Calculated properties

At the MS-B86bl level, HfNiSi2 (space group P4/nmm) shows a density of states within about 0.4 eV of the Fermi level of 0.591 states/eV per atom.
According to rev-vdW-DF2, In replacing Al (InAl) (next to 1 N) in Al8C3N4 (space group R-3m) (on 1 of 24 sublattice sites) has a density of states within about 0.4 eV of the Fermi level of 0.099 states/eV per atom.